Calculated properties

With r²SCAN molecular dynamics, we obtain for the recoil ejection of SiF3 from the surface of α-cristobalite SiO2(101) with 4.9 F per nm², then modified (O replaced by 2 F: 3.7 per nm²) (kick along the outward normal to the group SiF3 as a whole, which has 1 Si-O bond to the surface and whose Si lies 1.02 Å below the highest atom, 1.63 nm² cell at 0 K, one trajectory after a recoil of 10.96 eV) an off-normal angle of the SiF$_3$O trajectory as it gets clear of the surface of 35 °, a lateral kinetic energy of SiF$_3$O as it clears the surface of 0.28 eV, an internal kinetic energy of SiF$_3$O at the moment of escape of 0.12 eV, an E$_{kin}$ of the slab at the instant the ejected SiF$_3$O clears the surface of 1.17 eV and a greatest atomic displacement in the substrate at the instant the recoiling SiF$_3$O escapes of 2.97 Å.
With HSE06 hybrid DFT, we obtain for Al on Hf's site next to C on O's site in HfZrO4 (space group Pc) (polar orthorhombic phase, Hf and Zr in alternate (001) planes, charge 0, spin 1/2, on the O site with 2 Hf and 1 Zr at a mean 2.11 Å, about C1 symmetry, nucleus: C with 1 O at 1.47 Å, 1 Al at 1.93 Å and 1 Zr at 2.31 Å, part of the defect and with the most spin) an A$_{iso}$(¹³C) of 81.9 MHz, a dipolar part of the ¹³C hyperfine interaction, (A∥ − A$_{iso}$)/2 of 67.4 MHz, a Voronoi spin population of the atom of 0.753 electrons, a local s-channel spin population (PAW-sphere projection) of 0.024 electrons and an integrated p spin density inside the atomic PAW sphere of 0.364 electrons.
With r²SCAN+rVV10, we obtain for a polar Pca2_1 Hf$_{0.5}$Zr$_{0.5}$O$_2$(001) slab between the O faces of two IrO$_2$(100) electrodes shorted together (8 cation planes thick, ordered alloy, rutile IrO2 strained to fit the film, abrupt single-domain model, polarization counted from cubic fluorite, with 1 O removed for each outermost cation at its top interface, polarized toward the top interface, at the interface that the polarization points toward) (remark: not checked against measurements; some inner layers became tetragonal or distorted; an electrode reconstructed; the film reconstructed here) a number of contacts per unit area between film Hf and electrode O atoms of 6.3 per nm², a closest Hf(film)···O(electrode) contact of 2.03 Å, an average Hf–O contact length (Hf in the film, O in the electrode) of 2.09 Å, a number of contacts per unit area between film Zr and electrode O atoms of 8.8 per nm², a closest Zr(film)···O(electrode) contact of 2.04 Å and an average Zr–O contact length (Zr in the film, O in the electrode) of 2.20 Å.
With HSE06 ΔSCF on r²SCAN geometries, we obtain for a hydroxyl's O at interstitial H (charge +1) in low-density a-InGaZnO$_4$ (ρ = 5.53 g/cm³) (remark: a learned potential made the glass; some sites aren't minima in HSE06; some sites include a lasting rearrangement of the glass) an O 1s ΔBE spread (1σ over 37 sites) of 0.46 eV.
With transition-state theory with Eckart tunneling on r²SCAN-D4//ωB97X-D3(BJ) (ωB97X-V for some structures), we obtain for the gas-phase ligand exchange via proton transfer WF$_6$ + CH$_3$C(O)OH → W(CH$_3$C(O)O)F$_5$ + HF (remark: the same calculation in ωB97M-V missed its lab check on rates) a log10 of the bimolecular rate constant in cm³/(molecule·s) at 100 °C (high-pressure limit) of -20.8, a log10 of the bimolecular rate constant in cm³/(molecule·s) at 200 °C (high-pressure limit) of -19.4, a log10 of the bimolecular rate constant in cm³/(molecule·s) at 300 °C (high-pressure limit) of -18.5 and a log10 of the bimolecular rate constant in cm³/(molecule·s) at 400 °C (high-pressure limit) of -17.9.
Calculations on a Ga atom (bonded to 5 O; 3.13 Å from the defect) at interstitial H (charge -1; as H on metal; nearest metals Zn at 1.7 Å, Zn at 1.8 Å, Zn at 1.9 Å, Zn at 2.4 Å and Ga at 3.1 Å) in amorphous In-Ga-Zn-O (In:Ga:Zn = 1:3:6) with HSE06 on r²SCAN geometries (remark: such values missed their lab check; a learned potential made the glass; usually not the lowest form at this charge; includes a lasting rearrangement of the glass) yield a ⁷¹Ga quadrupolar coupling constant C_Q of 14.0 MHz.
With r2SCAN meta-GGA, we obtain for an In atom (bonded to 6 O; 3.85 Å from the defect) at an O vacancy with one H 3.6 Å away (charge -1; as H on metal; the missing O was bonded to 3 In and 1 Ga; the metals nearest to the vacant site are Zn at 1.5 Å, Ga at 1.6 Å, In at 2.5 Å, Zn at 2.8 Å and Zn at 3.5 Å) in amorphous In-Ga-Zn-O (In:Ga:Zn = 3:1:2) (remark: such values missed their lab check, which had only other elements; a learned potential made the glass; it may ionize in a larger cell; metals trap two of the electrons, and in HSE06 such forms are almost never as stable as charge +1) a QCC C_Q for In-115 of -249 MHz and an electric field gradient asymmetry parameter of 0.51.
Calculations on a Si dangling bond (backed by three O) with added F near the interface of nitrided SiO2 on Si0.75Ge0.25(110) strained to Si (within non-crystalline SiO$_2$, 6.1 Å from interface no. 1) with HSE06 hybrid DFT (remark: one site in one model; the site was built around H, so may be tight; a lower structure may be missing; not checked against measurements) yield a binding energy of F relative to an interstitial F 5.9 Å into the amorphous SiO$_2$, E$_F$ at the valence-band maximum of Si$_{0.75}$Ge$_{0.25}$ (positive = bound) of 3.92 eV, an E$_{bind}$(F) referenced to F interstitial 5.9 Å deep in a-SiO$_2$, E$_F$ = (E$_V$ + E$_C$)/2 of Si$_{0.75}$Ge$_{0.25}$, positive for binding of 3.56 eV and a binding energy of F relative to an interstitial F 5.9 Å into the amorphous SiO$_2$, E$_F$ at the conduction-band minimum of Si$_{0.75}$Ge$_{0.25}$ (positive = bound) of 3.12 eV.
Calculations on a bilayer of BiTeI (Te-Bi-I from the bottom) on BiTeI (I-Bi-Te from the bottom) in AcB CaB stacking (registry given bottom first, anions in caps) with r²SCAN+rVV10 (remark: not checked against measurements) yield an interlayer distance between facing atomic planes of 3.216 Å, an electrostatic potential step Δφ across the slab (vacuum above minus below) of -37.6 mV, an interlayer shear mode (SM) frequency for rigid layers of 12.7 cm⁻¹, a LB mode frequency (rigid-layer approximation) of 21.3 cm⁻¹, a site-averaged interlayer electrostatic potential difference φ$_{upper}$ − φ$_{lower}$ of -37.4 mV and a transferred electron density Δn (bottom layer → top layer) of 1.29 ×10¹² cm⁻².
Calculations on polar orthorhombic (Pca21) HfO2 with Ba on 6.25% of the cation sites and compensating vacancies on 3.12% of the O sites ((111) film at +2% biaxial strain, one quasi-random Hf30Ba2O62 cell, single domain, axis 1 the long one and 3 along the polarization as counted from fluorite) with r2SCAN meta-GGA (remark: not checked against measurements; the polar phase is strongly distorted) yield an elastic stiffness C$_{44}$ of 72 GPa, an elastic stiffness C$_{55}$ of -15 GPa and an elastic stiffness C$_{66}$ of 47 GPa.
With PBEsol in Quantum ESPRESSO on r²SCAN+rVV10 geometries, we obtain for a polar Pca2_1 ZrO$_2$(001) slab between the N faces of two MoN(0001) electrodes shorted together (thickness 8 cation planes, NiAs-structured MoN strained in plane to the ferroelectric, atomically sharp interfaces, monodomain, polarization with respect to the cubic fluorite phase) (remark: the same calculation in HSE06 missed its lab check; the electrode is strained by up to 7.6%; an electrode reconstructed) a hole barrier height for polarization directed toward the interface of 0.89 eV.
With PBEsol on r²SCAN geometries, we obtain for N-site Fe ($\mathrm{Fe_{N}}$) in Ti$_2$N (space group P4$_2$/mnm) (remark: not checked against measurements) a Fe impurity formation energy, referenced to bulk Fe and N$_2$ of 6.39 eV.